Calculated properties

compound; symmetry; theory; remark; result
CsRbPdH2; R3m; DFT (r2SCAN); doubtful; hole mass (harmonic mean over directions) 3.622 m_e
CdAlInGeSbAs3; P1; DFT (r2SCAN); -; "hole mass (harmonic mean over directions) 0.092 m_e; highest zone-centre vibration of the computed cell 339.1 cm⁻¹; energy of mixing from CdIn2GeSbAs3 and CdAl2GeSbAs3 in the Cm structure -1.658 meV/atom"
Ca4Si2Se7S; Pm; r2SCAN+D3(BJ); -; hole mass (harmonic mean over directions) 0.883 m_e
MnHfF6; R-3; AM05; doubtful; hole mass (harmonic mean over directions) 1.816 m_e
NaCuC2; P4/mmm; DFT-PBEsol; doubtful; hole mass (harmonic mean over directions) 1.597 m_e
KSnSb; R3m; DFT-PBEsol; -; "hole mass (harmonic mean over directions) 0.256 m_e; shear modulus (Hill average) 14.52 GPa; Young's modulus (Hill average) 36.09 GPa; elastic constant C11 48.69 GPa; elastic constant C12 15.02 GPa"
Cu2InAlS4; I-42m; DFT-PBEsol; -; "hole mass (harmonic mean over directions) 0.355 m_e; shear modulus (Hill average) 30.70 GPa; Young's modulus (Hill average) 82.09 GPa; elastic constant C11 109.5 GPa; elastic constant C12 74.95 GPa"
Tl2PdF3Br; Amm2; r2SCAN+SOC; doubtful; hole mass (harmonic mean over directions) 1.837 m_e
SrPbHg2O2S2; P3m1; rev-vdW-DF2; -; hole mass (harmonic mean over directions) 0.570 m_e
CoSbS4; C2/m; LMBJ; -; hole mass (harmonic mean over directions) 0.776 m_e
ordered Mg0.5Hg0.5Te; Cm; DFT (r2SCAN); -; "hole mass (harmonic mean over directions) 0.263 m_e; highest zone-centre vibration of the computed cell 256.7 cm⁻¹"
Cu2ZnSiSSe3; Cm; WC; -; hole mass (harmonic mean over directions) 0.257 m_e
GaB4P4Sb; I-4; DFT (LDA); -; hole mass (harmonic mean over directions) 0.365 m_e
Al6P2AsSb3; P3m1; TASK; -; hole mass (harmonic mean over directions) 0.324 m_e
GeC2N2S2; P-1; DFT (r2SCAN); doubtful; hole mass (harmonic mean over directions) 1.123 m_e
Na3In3Se2S4; C2/m; r2SCAN+rVV10; doubtful; hole mass (harmonic mean over directions) 0.662 m_e
GaPOSe2S; P1; r2SCAN+D3(BJ); -; hole mass (harmonic mean over directions) 1.478 m_e
CdZn3SeTe3; Pmm2; r2SCAN+rVV10; -; hole mass (harmonic mean over directions) 0.241 m_e
RbLiMgS2; I-4m2; TASK; -; hole mass (harmonic mean over directions) 1.408 m_e
VWO5; P4/n; HISS; doubtful; hole mass (harmonic mean over directions) 4.073 m_e
Sn2Ge2S2TeSe; Pm; DFT (LDA); -; "hole mass (harmonic mean over directions) 0.321 m_e; shear modulus (Hill average) 20.34 GPa; Young's modulus (Hill average) 51.45 GPa; highest zone-centre vibration of the computed cell 251.1 cm⁻¹; Poisson's ratio (Hill average) 0.265"
MgAl2GeN4; I-42m; DFT-PBEsol; doubtful; hole mass (harmonic mean over directions) 0.704 m_e
MgCu2SiS4; I-42m; AK13; -; hole mass (harmonic mean over directions) 1.089 m_e
Mg2Zn3SSe4; R3m; DFT (LDA); -; hole mass (harmonic mean over directions) 0.319 m_e